Calculated properties

[PBEsol+D3(BJ)] Sn2GeSSe5 (space group No. 8), 2D form, number of layers: 3 (remark: doubtful): conduction band minimum below the vacuum level = 5.43 eV